DFT results

Compound	System	Theory	Remark	log10 of the ratio of the uptake rate on Cu(111) to that on SiO2 at 150 °C
bare copper(111) versus amorphous SiO2, OH coverage 4.1 nm⁻²	initial uptake of bis(tert-butylimido)bis(dimethylamido)molybdenum with no inhibitor, under 10 Pa of precursor	transition-state theory on optB88-vdW//r2SCAN+rVV10 (no better than guessing on published processes)	r2SCAN+rVV10 missed its lab check on sticking probabilities; first steps on ideal surfaces, not a film's selectivity; one patch of a glass that a learned potential made; the slab has a lower form; this approach missed its lab check on selectivity; uptake on SiO2 may be too high	-1.5